First-principles data

aqueous half-reaction [VOCl2(OH)(H2O)2] + e⁻ ⇌ [VOCl2(OH)(H2O)]⁻ + H2O
functional: PBE0-D3(BJ)/SMD//B3LYP-D4 with 12 explicit outer waters
remark: the method's mean absolute error on like measurements is 0.19 V; a species may have a lower form
standard reduction potential E° versus the standard hydrogen electrode: 1.17 V

Si-Br scission by OH⁻ (aq., SiH(SiH₃)₂-Br cluster for post-halogen-etch Si), direct reaction in 1 M etchant without forming an adduct, 3 extra explicit solvent waters
functional: r²SCAN-D4/SMD//B3LYP-D4
remark: this method missed its lab check; the change with temperature is unreliable; rough, as its top isn't a saddle
log10 of the Eyring rate constant per bond (s⁻¹) at 80 °C and 1 M etchant: 6.2